PBEsol + Landauer transport gives Ru substituting for Cu at the (211) twin boundary in θ-CuAl2 (1.36 solute atoms per nm²) (remark: the same calculation in r2SCAN missed its lab check on pure metals' clean boundaries; may include another fault beside the boundary; may not be converged) an excess specific resistance relative to the clean boundary of 0.096 fΩ m², a RA of 0.963 fΩ m², a mean reflection coefficient for electrons of 48.7 % and an areal Landauer conductance of 0.5061 ×10¹⁵ S/m².
DFT (r2SCAN) predicts that an O atom (bonded to 4 In; 3.87 Å from the defect) at interstitial H (charge -1; as H on metal; nearest metals In at 2.0 Å, In at 2.1 Å, In at 2.1 Å, In at 2.4 Å and In at 4.0 Å) in amorphous In-Ga-O with In:Ga = 3:1 (remark: not checked against measurements; a learned potential made the glass; usually not the lowest form at this charge; without the cell's charged background, about 0.2 eV higher per unit of positive charge; with the core hole its sign may differ) has an initial-state O 1s core-level shift (CLS) from the mean O binding energy in the defect-free film of 0.34 eV and an initial-state O 1s core-level shift (CLS) from the same atom's binding energy in the pristine structure of -0.02 eV.
DFT (r2SCAN) predicts that Al replacing B complexed with Si replacing B (Al_{B}–Si_{B}) in h-boron nitride (at the experimental lattice parameters, charge state -1) has a Q_N (Bader, single atom at r = 1.2 Å from the defect centre) of -2.29 e, a Q_N (Bader, single atom at r = 1.8 Å from the defect centre) of -2.25 e, a Q_N (Bader, single atom at r = 2.3 Å from the defect centre) of -2.25 e, a mean QTAIM charge q(B) of 2 atoms 2.3 Å from the centre of the defect of 2.22 e, a Q_N (Bader, single atom at r = 2.4 Å from the defect centre) of -2.25 e and a Q_B (Bader, single atom at r = 2.9 Å from the defect centre) of 1.62 e.
LAK + Landauer transport predicts that the Σ11 (332)[1-10] symmetric tilt grain boundary in rock-salt TiC (remark: the same calculation in r2SCAN missed its lab check on pure metals' clean boundaries) has a RA of 10.9 fΩ m², a mean reflection coefficient for electrons of 78.5 % and an areal Landauer conductance of 0.07213 ×10¹⁵ S/m².
PBEsol ΔSCF on r2SCAN geometries gives Ca replacing Ga complexed with In replacing Ga (Ca_{Ga}–In_{Ga}) in β-gallia (C2/m) (charge -1, on the Ga site with 6 O at 1.94 to 2.07 Å, atom: Ca with 6 O at 2.16 to 2.33 Å, part of the defect) (remark: such values missed their lab check, which had only other elements) a Ca 2p XPS chemical shift vs. Ca on the Ga site (q = -1) of 0.03 eV.
r2SCAN on HSE06 geometries predicts that Ga replacing Al complexed with La replacing Al (Ga_{Al}–La_{Al}) in corundum (aluminium oxide) (charge +1, spin 1/2, about C1 symmetry, nucleus: O with 3 Al at 1.87 to 2.00 Å and 1 O at 2.13 Å, with the most spin) (remark: in a test radical the isotropic part was over 25% off the all-electron value) has an a_iso(¹⁷O) of -76.7 MHz and a ¹⁷O anisotropic HFCC A_aniso (A∥ = A_iso + 2A_aniso) of -82.5 MHz.
RPBE//r2SCAN+rVV10 predicts that the etch step *Si + *NH2 + HBr(g) → *Si-Br + NH3(g) (HBr turning NH2 into NH3; once the site has reacted with 2 HBr) on clean β-Si3N4(0001) surface (periodic slab with a lateral area of 1.50 nm²) (remark: not checked against measurements; a ligand bridges two atoms, which the equation doesn't show; the surface is metastable, as it has a lower form) has a reaction energy ΔEr (free reactants → free products) of -0.28 eV.
r2SCAN-D4//ωB97X-D3(BJ) gives an intermediate in the gas-phase exchange of ligands between WH(O)2Cl and BH3 to give WH2(O)2 and BH2Cl (singlet, whose only reacting bonds are the old W-Cl and the new W-H, off the path) (remark: not checked against measurements) a ΔH(298 K) relative to separated reactants of -138.5 kJ mol⁻¹.
transition-state theory on r2SCAN+rVV10 predicts that the reaction Si-CH3 + CH3OH → Si-OCH3 + CH4 of one molecule with one Si-CH3 bond in amorphous organosilicate dielectric (SiCOH) averaging 0.33 methyl groups per silicon atom (simulated as Si30C10O55H30) (typical single bond (1.83 Å), attacked Si coordinated by O (1.61, 1.63, 1.65 Å) and C (1.83 Å), leaving C with 3 H and 1 Si neighbours at 110°, 111° and 112° to the bond) (remark: not checked against measurements; the glass is a bond-switching model; no tunnelling or back reaction) has a log10(A/s⁻¹) at 25 °C (ZPE term included in A) of 12.4, an intrinsic rate constant at 400 °C with the molecule in place at the bond (log10 of the value in s⁻¹) of -4.2, a log₁₀ of the pseudo-first-order rate constant per bond in s⁻¹, in equilibrium with gas at 1 bar and 400 °C of -7.9, a log10(A/s⁻¹) at 400 °C (ZPE term included in A) of 11.3, an intrinsic rate constant at 900 °C with the molecule in place at the bond (log10 of the value in s⁻¹) of 2.1 and a log₁₀ of the pseudo-first-order rate constant per bond in s⁻¹, in equilibrium with gas at 1 bar and 900 °C of -2.7.
hybrid DFT (HSE06) gives substitutional In complexed with substitutional Pt (In_{Si}–Pt_{Si}) in diamond cubic elemental silicon (Fd-3m) (charge-state-specific ground-state geometry) a ΔV_rel (q = +1, EF = EV) of 10.3 Å³, a V_rel (q = +1, EF = CBM) of 7.5 Å³, a dE_f/dε_∥ ((001) biaxial strain, tension positive, charge state +1, EF = E_VBM) of -79 meV/%, a dE_f/dε for uniaxial stress ∥ [110] (ε > 0 in tension, q = +1, EF = E_VBM, min. over orientations) of -45 meV/% and a maximum strain derivative of the defect formation energy over orientations, uniaxial tension along [110], charge state +1, Fermi level at the VBM of -29 meV/%.
HISS predicts that Ru on Ti's site in tetragonal SrTiO3 (I4/mcm) (net spin 2 μB at charge 0 and 1 μB at charge -1) (remark: depends on the cell's size; may include a distortion of the host itself; such values missed their lab check) has a vertical emission energy for radiative electron capture at charge state 0 of 0.37 eV, a vertical excitation energy from the defect level to the CBM, initial charge state -1 of 2.27 eV, a vertical emission energy for radiative hole capture at charge state -1 of 1.78 eV and a vertical photoionization energy for hole emission from charge state 0 of 3.68 eV.
B3LYP-D4/C-PCM predicts that the second transition state in the aqueous cleavage of the Si-Si bond of SiH(NH2)2-SiH3 (a cluster model of silicon-rich nitride) by F⁻ (3 further explicit waters, etchant at 1 mol/L, associative path; at this point: Si-Si breaks) has a Si–Si distance to the leaving group of 3.144 Å and a magnitude of the imaginary vibrational frequency of 94 cm^-1.
hybrid DFT (HSE06) gives interstitial Ag (Ag_{i}) in hexagonal gallium mononitride (charge +2, spin 1/2, about Cs symmetry, nucleus: Ga with 4 N at 1.90 to 1.95 Å, 1.9 Å from the atom with the most spin) (remark: the isotropic part lacks core polarization) a principal value of A(⁶⁹Ga) closest to zero of -80.4 MHz, a ⁶⁹Ga A-tensor eigenvalue of intermediate magnitude of -81.8 MHz and a ⁶⁹Ga principal hyperfine coupling constant (largest in magnitude) of -83.6 MHz.
RPBE on r2SCAN geometries gives Cr diffusion by exchange with a vacancy in Nb4N3 (I4/mmm) (Nb-substitutional, in a pair with V_Nb, rich limits at Δμi = 0 or zero vacancy formation energy, whichever is reached first, without other compounds) (remark: the same calculation in r2SCAN missed its lab check; diffusion in real samples may be far faster) an Ea for diffusion, equilibrium cv, Nb-rich of 4.42 eV and an Ea for diffusion, equilibrium cv, N-rich of 3.04 eV.
PW6B95-D3(BJ)//ωB97X-D3(BJ) gives the gas-phase protolysis Al(CH3)(NH2)2 + NH3 → Al(NH2)3 + CH4 an enthalpy change of the reaction at 298 K of -82.7 kJ mol⁻¹.
RPBE//rev-vdW-DF2 gives the reaction Hf(N(CH3)2)3(NH3)(Cp)* → Hf(N(CH3)2)3(NH2)(Cp)* + H* on Hf/N-terminated HfN(100) (remark: this method puts whole depositions too far uphill) an energy change of the surface reaction, each species adsorbed on its own of -1.35 eV.